Simulation summary

| Crystal | Symmetry | Theory | Remark | Result |
|---|---|---|---|---|
| tetragonal YbZn11 | I41/amd, no. 141 | r²SCAN | - | spectral width of the hyperbolic regime 0.00 eV; average interband ε₂ between 800 and 2500 nm 58 |
| hexagonal Hf6Zr2Fe | P-62m, no. 189 | r²SCAN + spin-orbit coupling | - | m_orb(Fe) for M ∥ [120] 0.038 μ_B; Fe orbital moment for magnetization along the c axis 0.028 μ_B |
| orthorhombic Ag2PO4 | Fddd, no. 70 | r²SCAN | - | net spin moment 0.14 μ_B/atom |
| Ti2PtAl | P4/mmm | r²SCAN | - | modulus of the Ti atomic spin moment with SO coupling 0.65 μ_B |
| hexagonal K2RhO3 | P63/mcm, no. 193 | r²SCAN | - | shortest Rh–O distance 2.03 Å; shortest K–O distance 2.69 Å |
| tetragonal K2SeBr2Cl4 | I4/mmm, no. 139 | r²SCAN+rVV10 | - | calculated minimum direct band gap 2.52 eV |
| tetragonal Ni3Zn2In | P4/mmm, no. 123 | r²SCAN | - | dip position in the reflection spectrum 420 nm; dip reflectivity R_dip 30 % |
| orthorhombic K3TaS4 | Pnma, no. 62 | r²SCAN+rVV10 | - | average QTAIM charge of K 0.83 e; average QTAIM charge of Ta 2.04 e; average QTAIM charge of S -1.14 e |
| triclinic Pb2VO2F5 | P-1, no. 2 | r²SCAN | - | E(VB) − E(VB−1) 0.14 eV |
| monoclinic CaGe2F6 | C2/c, no. 15 | r²SCAN shifted to the HSE06 gap | - | E_onset (direct absorption, α = 1/μm) 5.59 eV; calculated absorption onset energy minus bandgap 0.17 eV; E_onset (direct absorption, α = 10/μm) 5.65 eV; optical absorption coefficient for vertical transitions at a wavelength of 589 nm 0.00 per μm; ideal solar cell efficiency η (thickness L = 0.5 μm, direct absorption) 0.0 % |
| monoclinic SrGaUO5 | C2/c, no. 15 | r²SCAN+U | - | hull distance 20 meV/atom; theoretical density 6.41 g/cm3 |
| La2NiP2 | P63/mmc | r²SCAN | - | ρλ product along the least favorable axis 93.0 ×10⁻¹⁶ Ω m² |
| Co2PdP | Cmcm | r²SCAN | - | C11 269 GPa; C12 130 GPa; C13 178 GPa; C22 253 GPa; C23 172 GPa; C33 302 GPa |
| tetragonal BaPtZn2Ge | I4mm, no. 107 | r²SCAN | metallic, and in good metals electrons carry most of the heat | Wiedemann–Franz estimate of κe at T = 300 K 29 W/(m K); B/G ratio 2.57; longitudinal acoustic velocity 3.66 km s⁻¹; transverse acoustic velocity 1.85 km s⁻¹; Debye-averaged speed of sound 2.07 km s⁻¹; T_Debye 223 K; κL,min 0.53 W/(m K) |
| tetragonal TiMnCo2Ir2In2 | P-4m2, no. 115 | r²SCAN | - | optical dielectric constant (real part, 633 nm) 15; imaginary permittivity ε″ at 633 nm 26 |
| monoclinic Rb4BeH6 | Cm, no. 8 | r²SCAN | - | number of 4p electrons per rubidium atom in filled states 6.0; centre of gravity of the occupied Rb 4p states with respect to the top of the valence band -10.71 eV; number of 1s electrons per hydrogen atom in filled states 1.4; centre of gravity of the occupied H 1s states with respect to the top of the valence band -1.28 eV |